| compound | space group | system | method | atomic volume [Å3/atom] |
|---|---|---|---|---|
| hexagonal Bi$_5$Ta$_3$In | P6/mmm, No. 191 | -2% (10$\bar{1}$0) biaxial strain | r²SCAN | 28.5 |